First-principles data

[PBE] h-magnesium monoxide: energy relative to the rocksalt structure = 37.00 meV/atom
[PET-MAD-S 1.6 (machine-learned potential)] orthorhombic germanium(II) sulfide (remark: doubtful: it includes the strain energy of another functional's geometry): energy relative to the rocksalt structure = -89.10 meV/atom
[PBE] zirconium(IV) carbide (space group P-6m2): energy relative to the rocksalt structure = 729.4 meV/atom
[PBE] zirconium(III) nitride (space group F-43m) (remark: doubtful: it includes the strain energy of another functional's geometry): energy relative to the rocksalt structure = 373.2 meV/atom